Compound & Case & Method & Remark & Result \\
\hline
the gas-phase reaction Mg(acac)2(thf) → Mg(acac)2 + THF & acac: acetylacetonato, thf: tetrahydrofuran & PBE0-D3(BJ) & not checked against measurements & reaction enthalpy for bond cleavage at 298 K 50.3 kJ/mol; reaction entropy change at 298 K, 1 bar 162 J/(mol K) \\
gas-phase reaction S(OH) → S + OH & - & ωB97M-V//PBE0-D3(BJ) & not checked against measurements & reaction enthalpy for bond cleavage at 298 K 328.9 kJ/mol; Gibbs free energy change of the reaction at 298 K and 1 bar 296 kJ/mol; Gibbs free energy change of the reaction at 500 K and 1 bar 272 kJ/mol; Gibbs free energy change of the reaction at 700 K and 1 bar 248 kJ/mol \\
gas-phase reaction AlH2(SH) → AlH2 + SH & - & r2SCAN-D4//PBE0-D3(BJ) & not checked against measurements & reaction enthalpy for bond cleavage at 298 K 394.0 kJ/mol \\
gas-phase reaction Te(OSiMe3)2 → Te(OSiMe3) + OSiMe3 & - & PBE0-D3(BJ) & not checked against measurements & reaction enthalpy for bond cleavage at 298 K 283.9 kJ/mol; reaction entropy change at 298 K, 1 bar 195 J/(mol K) \\
the gas-phase reaction Si(NMe2)3(dmae) → Si(NMe2)3 + dmae & dmae: 2-dimethylaminoethoxo & CCSD(T)//PBE0-D3(BJ) & not checked against measurements & reaction enthalpy for bond cleavage at 298 K 513.0 kJ/mol \\
the gas-phase reaction GaMe2(hfac) → GaMe2 + hfac & hfac: hexafluoroacetylacetonato & r2SCAN-D4//PBE0-D3(BJ) & not checked against measurements & reaction enthalpy for bond cleavage at 298 K 469.7 kJ/mol \\
gas-phase reaction AsH2(SiH3) → AsH2 + SiH3 & - & ωB97M-V//PBE0-D3(BJ) in PySCF & - & reaction enthalpy for bond cleavage at 298 K 275.5 kJ/mol \\
the gas-phase reaction VCl3(OEt) → VCl3 + OEt & - & PBE0-D3(BJ) & not checked against measurements & reaction enthalpy for bond cleavage at 298 K 302.3 kJ/mol; reaction entropy change at 298 K, 1 bar 184 J/(mol K) \\
the gas-phase reaction Ir(EtCp)(chd) → Ir(EtCp) + chd & chd: 1,3-cyclohexadiene & ωB97M-V//PBE0-D3(BJ) & not checked against measurements & reaction enthalpy for bond cleavage at 298 K 454.4 kJ/mol; Gibbs free energy change of the reaction at 298 K and 1 bar 386 kJ/mol; Gibbs free energy change of the reaction at 500 K and 1 bar 339 kJ/mol; Gibbs free energy change of the reaction at 700 K and 1 bar 292 kJ/mol \\
gas-phase reaction SnH2(PH3) → SnH2 + PH3 & - & ωB97M(2)//PBE0-D3(BJ) & not checked against measurements & reaction enthalpy for bond cleavage at 298 K 62.8 kJ/mol \\
the gas-phase reaction Co(SiCl3)(CO)4 → Co(SiCl3)(CO)3 + CO & - & PBE0-D3(BJ) & this method missed its lab check; a ground state's spin is unsure & reaction enthalpy for bond cleavage at 298 K 155.6 kJ/mol; reaction entropy change at 298 K, 1 bar 169 J/(mol K) \\
the gas-phase reaction ZnCl → Zn + Cl & - & PBE0-D3(BJ) & - & reaction enthalpy for bond cleavage at 298 K 220.7 kJ/mol; reaction entropy change at 298 K, 1 bar 82 J/(mol K) \\
the gas-phase reaction Si(CH2tBu)(OMe)3 → Si(OMe)3 + CH2tBu & - & CCSD(T)//PBE0-D3(BJ) & - & reaction enthalpy for bond cleavage at 298 K 394.3 kJ/mol \\
gas-phase reaction GaH2(OiPr) → GaH2 + OiPr & - & PBE0-D3(BJ) & not checked against measurements & reaction enthalpy for bond cleavage at 298 K 380.5 kJ/mol; reaction entropy change at 298 K, 1 bar 166 J/(mol K) \\
gas-phase reaction In(acnac)3 → In(acnac)2 + acnac & acnac: 4-methylamino-3-penten-2-onato & r2SCAN-D4//PBE0-D3(BJ) & not checked against measurements & reaction enthalpy for bond cleavage at 298 K 343.6 kJ/mol \\
gas-phase reaction Cu(NMe2) → Cu + NMe2 & - & ωB97M(2)//PBE0-D3(BJ) & not checked against measurements & reaction enthalpy for bond cleavage at 298 K 199.7 kJ/mol \\
gas-phase reaction AlMe2(OSiH3) → AlMe2 + OSiH3 & - & PBE0-D3(BJ) & not checked against measurements & reaction enthalpy for bond cleavage at 298 K 544.9 kJ/mol; reaction entropy change at 298 K, 1 bar 135 J/(mol K) \\
gas-phase reaction SiMe3 → SiMe2 + Me & - & ωB97M(2)//PBE0-D3(BJ) & - & reaction enthalpy for bond cleavage at 298 K 264.6 kJ/mol \\
gas-phase reaction TiCl(OMe)3 → Ti(OMe)3 + Cl & - & ωB97M-V//PBE0-D3(BJ) & - & reaction enthalpy for bond cleavage at 298 K 406.3 kJ/mol; Gibbs free energy change of the reaction at 298 K and 1 bar 355 kJ/mol; Gibbs free energy change of the reaction at 500 K and 1 bar 319 kJ/mol; Gibbs free energy change of the reaction at 700 K and 1 bar 283 kJ/mol \\
gas-phase reaction Zn(tBu)2 → Zn(tBu) + tBu & - & ωB97M(2)//PBE0-D3(BJ) & the same calculation in ωB97M-V missed its lab check & reaction enthalpy for bond cleavage at 298 K 245.0 kJ/mol \\
gas-phase reaction Ti(MeCp)Et3 → Ti(MeCp)Et2 + Et & - & r2SCAN-D4//PBE0-D3(BJ) & - & reaction enthalpy for bond cleavage at 298 K 208.8 kJ/mol \\
gas-phase reaction HfCl3(NEt2) → HfCl2(NEt2) + Cl & - & ωB97M(2)//PBE0-D3(BJ) & not checked against measurements & reaction enthalpy for bond cleavage at 298 K 514.0 kJ/mol \\
gas-phase reaction GaCl3(thf) → GaCl3 + THF & thf: tetrahydrofuran & PBE0-D3(BJ) & this method missed its lab check & reaction enthalpy for bond cleavage at 298 K 110.4 kJ/mol; reaction entropy change at 298 K, 1 bar 160 J/(mol K) \\
gas-phase reaction P(vinyl)Cl2 → PCl2 + vinyl & - & ωB97M-V//PBE0-D3(BJ) & not checked against measurements & reaction enthalpy for bond cleavage at 298 K 331.7 kJ/mol; Gibbs free energy change of the reaction at 298 K and 1 bar 278 kJ/mol; Gibbs free energy change of the reaction at 500 K and 1 bar 242 kJ/mol; Gibbs free energy change of the reaction at 700 K and 1 bar 206 kJ/mol \\
the gas-phase reaction Co(dmp)3 → Co(dmp)2 + dmp & dmp: 3-dimethylaminopropyl & r2SCAN-D4//PBE0-D3(BJ) & not checked against measurements; a ground state's spin is unsure & reaction enthalpy for bond cleavage at 298 K 127.7 kJ/mol \\
gas-phase reaction AsH2(NHMe) → AsH2 + NHMe & - & r2SCAN-D4//PBE0-D3(BJ) & not checked against measurements & reaction enthalpy for bond cleavage at 298 K 226.3 kJ/mol \\
the gas-phase reaction Si(CF3)(NMe2)3 → Si(NMe2)3 + CF3 & - & r2SCAN-D4//PBE0-D3(BJ) & - & reaction enthalpy for bond cleavage at 298 K 353.6 kJ/mol \\
gas-phase reaction RuCpH(CO)2 → RuCp(CO)2 + H & - & PBE0-D3(BJ) & not checked against measurements & reaction enthalpy for bond cleavage at 298 K 303.3 kJ/mol; reaction entropy change at 298 K, 1 bar 119 J/(mol K) \\
gas-phase reaction ReCp(CO)2(OH2) → ReCp(CO)(OH2) + CO & - & ωB97M(2)//PBE0-D3(BJ) & not checked against measurements & reaction enthalpy for bond cleavage at 298 K 257.7 kJ/mol \\
the gas-phase reaction VO(OMe)3 → VO(OMe)2 + OMe & - & ωB97M-V//PBE0-D3(BJ) & not checked against measurements; unsure, as CCSD(T) disagrees & reaction enthalpy for bond cleavage at 298 K 330.9 kJ/mol; Gibbs free energy change of the reaction at 298 K and 1 bar 276 kJ/mol; Gibbs free energy change of the reaction at 500 K and 1 bar 238 kJ/mol; Gibbs free energy change of the reaction at 700 K and 1 bar 200 kJ/mol \\
gas-phase reaction W(NMe2)6 → W(NMe2)5 + NMe2 & - & ωB97M-V//PBE0-D3(BJ) & not checked against measurements & reaction enthalpy for bond cleavage at 298 K 211.9 kJ/mol; Gibbs free energy change of the reaction at 298 K and 1 bar 141 kJ/mol; Gibbs free energy change of the reaction at 500 K and 1 bar 94 kJ/mol; Gibbs free energy change of the reaction at 700 K and 1 bar 49 kJ/mol \\
gas-phase reaction MgCl(NEtMe) → MgCl + NEtMe & - & r2SCAN-D4//PBE0-D3(BJ) & not checked against measurements & reaction enthalpy for bond cleavage at 298 K 261.6 kJ/mol \\